DFT results

Crystal & Symmetry & System & Theory & Remark & Result \\
\hline
single-atom Sn on a free-standing graphene monolayer with a C divacancy & - & - & RPBE on r²SCAN+rVV10 geometries & not checked against measurements; the highest hop lies on one face, not in the crossing; leaving the opening costs more & energy barrier for passing through the monolayer from its lowest-energy site 1.15 eV \\
Ba3Hg10In & Immm & r2SCAN structure, axes a < b < c & HSE & - & ballistic conductance per unit area across the (001) plane 0.282 ×10¹⁵ S/m²; ballistic conductance per unit area across the (100) plane 0.298 ×10¹⁵ S/m²; ballistic conductance per unit area across the (010) plane 0.231 ×10¹⁵ S/m²; ballistic conductance per unit area across the (110) plane 0.289 ×10¹⁵ S/m²; ballistic conductance per unit area across the (101) plane 0.300 ×10¹⁵ S/m²; ballistic conductance per unit area across the (011) plane 0.250 ×10¹⁵ S/m² \\
clean amorphous InGaZnO$_4$ surface & - & surface Zn atom (bonded to 3 O, and to S of the adsorbate; 1.5 Å below the adsorbate-free surface's top heavy atom; one of 2 alike) beside reacted EtSH (split into C2H5S (on Zn) and H (on O)), 0.86 nm⁻² coverage & r²SCAN ΔSCF on r²SCAN+rVV10 geometries & its lab check passed, but had no case like this; one small patch, and a learned potential made the glass; other products may be lower & Zn 2p3/2 CLS relative to the substrate component 0.14 eV; Zn 2p3/2 initial-state shift vs. the substrate line 0.29 eV; final-state (screening) contribution to the Zn 2p3/2 binding energy shift from the substrate line -0.15 eV \\
β-Si$_3$N$_4$(0001) with 6.0 × 10¹⁴ cm⁻² OH and 6.0 × 10¹⁴ cm⁻² NH & - & bis(dimethylamino)dimethylsilane adsorbed, surface cell area 1.50 nm² & HSE06-D3(BJ)//r²SCAN+rVV10 & not checked against measurements; the slab has a lower form & adsorption energy for molecular (undissociated) adsorption, negative if favourable -1.01 eV \\
amorphous phase of In-Ga-Zn-O with 1:2:1 cation stoichiometry & - & O atom (bonded to 3 Ga; 3.54 Å from the defect) at an O vacancy holding one H (charge -1; as H on metal; the missing O was bonded to 2 In and 1 Ga; nearest metals Ga at 1.6 Å, In at 1.9 Å, In at 2.3 Å, In at 3.2 Å and Zn at 3.3 Å) & LAK on r²SCAN geometries & such values missed their lab check; a learned potential made the glass; metals trap two of the electrons, and in HSE06 such forms are almost never as stable as charge +1 & ¹⁷O quadrupole coupling constant (C_Q) 5.17 MHz \\
Ru & P63/mmc & Mn on Ru's site at the I1 stacking fault on (0001) & r²SCAN & - & Bader charge of Mn at the site nearest the fault plane 0.71 e; shortest interatomic distance from Mn at the site adjacent to the fault plane (closest site) 2.667 Å; QTAIM charge of Mn at a site remote from the fault 0.69 e; distance between Mn and its closest neighboring atom, far from the fault 2.637 Å; defect relaxation volume away from the fault, in the bulk-like region -0.4 Å^3 \\
adsorbed CHCHCHCHC on the Si-terminated (011) facet of PtSi (axes chosen so that b < a < c) & - & - & r²SCAN+rVV10//rev-vdW-DF2 & the same calculation in rev-vdW-DF2 missed its lab check; the surface itself rearranges & E$_{form}$ using CH$_4$ gas and H$_2$ gas as references 6.47 eV \\
monoclinic Hf$_{0.5}$Zr$_{0.5}$O$_2$, space group P21/c, with Ga on 3.12% and Ta on 3.12% of cation sites & - & σ = 0, single SQS configuration, Hf$_{15}$Zr$_{15}$GaTaO$_{64}$ & r²SCAN+rVV10 & - & β angle 99.0 degrees; V per cation 34.45 Å^3 \\
gaseous MoO2S & - & name: dioxosulfidomolybdenum & PBE0-D3(BJ)//ωB97X-D3(BJ) & not checked against measurements & VIE 9.80 eV; adiabatic ionization potential 9.49 eV; vertical first electron affinity 3.16 eV; adiabatic electron affinity E$_{ea}$ 3.41 eV; anion vertical detachment energy 3.77 eV \\
2×1-reconstructed Si(001), otherwise H-terminated & - & reaction SiCl3* + H* → SiCl2* + HCl(g) (elimination from an adsorbed fragment; the group's Cl leaves with the other site's H) at neighbouring atoms of two dimers in one row (Si-SiCl3 and Si-H), 2.36 nm² supercell & transition-state theory on HSE06-D3(BJ)//r²SCAN+rVV10 & not checked against measurements; a lower path may exist; the products lie above the transition state & lg(k/s⁻¹) at 400 °C -9.7; lg(k/s⁻¹) at 600 °C -4.2; lg(k/s⁻¹) at 800 °C -0.7; lg(k/s⁻¹) at 1000 °C 1.7 \\
180° domain wall on the (11$\bar{2}$0) plane in wurtzite SiC & - & armchair IDB, -2% biaxial strain in the c-plane & r²SCAN & not checked against measurements & σ$_{DW}$ 583.6 mJ/m²; areal energy barrier for rigid domain-wall motion by one step 647.7 mJ/m²; difference in polarization between the domains on either side of the wall 399.5 μC/cm2 \\
Si(OH)$_3$(NHCH$_3$) + H$_2$O reaction yielding CH$_3$(NH$_2$) + Si(OH)$_4$ in water & - & solutes in molecular (undissociated) form, 1 M in pure water, implicit solvation only & PBE0-D3(BJ)/SMD//B3LYP-D4 & checked against only a few measurements & Δ$_r$G(25 °C) -49.0 kJ mol⁻¹ \\
surface obtained by adsorbing 5.0 HBr per nm² on bare a-HfO$_2$ & - & 1.20 nm² supercell & r²SCAN+rVV10 & a rebuilt layer, which a real surface needn't reach; one patch of a glass that a learned potential made & n$_{bb}$,broken per simulation cell 6 \\
gas-phase dissociative ionization e⁻ + SiH3(OSiMe3) → SiH2(OSiMe3)⁺ + H + 2 e⁻ & - & - & r²SCAN-D4//ωB97X-D3(BJ) & not checked against measurements & thermodynamic threshold energy at 0 K 10.56 eV \\
amorphous In-Ga oxide (In:Ga = 1:2) & - & O atom (bonded to 2 In and 1 Ga at 1.81 to 2.18 Å), defect-free, quenched sample 2 & r²SCAN & such values missed their lab check; a learned potential made the glass & ¹⁷O quadrupole coupling constant (C_Q) 5.08 MHz; asymmetry parameter of the nuclear quadrupole interaction 0.16 \\
the gas-phase ion-pair formation e⁻ + MoCl5(OMe2) → MoCl5⁻ + Me2O⁺ + e⁻ & - & - & ωB97M-V//ωB97X-D3(BJ) & not checked against measurements & thermodynamic threshold energy at 0 K 6.01 eV \\
Rh (rhodium) & Fm$\bar{3}$m & migration of the N interstitial, N$_2$ pressure of 1 bar, dilute limit assumed, compound phases excluded & r²SCAN+rVV10 + harmonic transition-state theory on rescaled r²SCAN geometries and vibrations & the same calculation in r2SCAN missed its lab check on diffusivities & log10 P (permeability in atoms/m/s, T = 100 °C) -21.6; log10 P (permeability in atoms/m/s, T = 400 °C) -3.9; log10 P (permeability in atoms/m/s, T = 800 °C) 4.4 \\
helium–cadmium neutral-atom pair in isolation & - & lowest-lying state found, measured from the free-atom dissociation limit & scalar-relativistic r²SCAN & not checked against measurements & pair potential V(r) at r = 0.7 Å 78.83 eV; pair potential V(r) at r = 0.8 Å 50.74 eV; pair potential V(r) at r = 0.9 Å 33.20 eV; pair potential V(r) at r = 1 Å 21.92 eV; pair potential V(r) at r = 1.1 Å 14.64 eV; pair potential V(r) at r = 1.2 Å 9.926 eV \\
gaseous SiPhF3 & - & name: trifluoro(phenyl)silane & B2GP-PLYP-D3(BJ)//ωB97X-D3(BJ) & not checked against measurements & VIE 9.83 eV; adiabatic ionization potential 9.51 eV \\
amorphous In-Ga-Zn oxide (In:Ga:Zn = 5:1:3) & - & O atom (bonded to 2 In and 2 Zn; 2.51 Å from the defect) at interstitial H (charge +1; as a hydroxyl; nearest metals Ga at 2.4 Å, Zn at 2.5 Å, Zn at 2.6 Å, Zn at 3.1 Å and Ga at 3.2 Å) & r²SCAN & such values missed their lab check; a learned potential made the glass; includes a lasting rearrangement of the glass; the sign means little, as η is near 1 & ¹⁷O quadrupole coupling constant (C_Q) 1.31 MHz; asymmetry parameter of the nuclear quadrupole interaction 0.95 \\
substrate-free ZrO$_2$ film 6 cation layers thick, cut parallel to the (100) plane of the antipolar Pbca crystal & - & Miller indices referred to a 10.1 × 5.3 × 5.1 Å cell, 2 HCl adsorbed per 27 Å² surface cell on each side & LDA on r²SCAN+rVV10 geometries & not checked against measurements & surface energy σ (mean of both faces, relative to the crystal and free HCl at 0 K) -0.55 J/m²; formation energy relative to monoclinic P21/c bulk and gas-phase HCl at 0 K -126.2 meV per cation; total energy of the corresponding bulk phase relative to the bulk m-phase (P21/c) 26.4 meV per cation; [E(slab + n HCl) − E(bare slab) − n E(HCl)]/n -2.086 eV \\
aqueous equilibrium [VO(OH)3] + Cl⁻ + H2O + H⁺ ⇌ [VO2Cl(H2O)3] & - & - & PBE0-D3(BJ)/SMD//B3LYP-D4 with 12 explicit outer waters & not checked against measurements, and ωB97M-V/SMD's mean absolute error on binding constants is 1.8 log units & log_10 K (25 °C) -7.5 \\
La-doped, O-deficient tetragonal HfO$_2$ (P42/nmc) with La on 12.5% of cation sites and compensating vacancies on 3.12% of O sites & - & σ = 0, single SQS configuration, Hf$_{28}$La$_4$O$_{62}$ & r²SCAN+rVV10 & not checked against measurements; the tetragonal cell is distorted, and is tetragonal only on average; nearer to cubic than to tetragonal & minimum pseudocubic lattice parameter 5.133 Å; intermediate-length cell edge in the pseudocubic setting 5.137 Å; max(a$_{pc}$, b$_{pc}$, c$_{pc}$) 5.191 Å \\
MoH$_2$–MoSi$_2$(110) adsorption system (tetragonal substrate, molybdenum/silicon surface termination) & - & - & RPBE//rev-vdW-DF2 & the same calculation in rev-vdW-DF2 missed its lab check & E$_f$ relative to Mo(s) and H$_2$(g) 0.50 eV \\